Calculated properties

Compound  Space group  Functional  Volume per atom [A^3/atom]
TlCrF₄  P4/mmm  DFT (r2SCAN)  15.5